First-principles data

realgar (As4S4) (P21/c) by Boltzmann transport at a constant relaxation time (r²SCAN's bands fitted to HSE06's, with spin-orbit coupling) => peak power factor with electrons at 600 K for 10 fs 12.2 μW/(cm K²), peak power factor with electrons at 600 K for 10 fs along the best axis 18.5 μW/(cm K²), peak power factor with holes at 600 K for 10 fs 13.6 μW/(cm K²), peak power factor with holes at 600 K for 10 fs along the best axis 17.7 μW/(cm K²), conductivity mass with 10²¹ electrons per cm³ at 600 K 3.12 mₑ, Seebeck coefficient with 10²¹ electrons per cm³ at 600 K from the bands alone -92 μV/K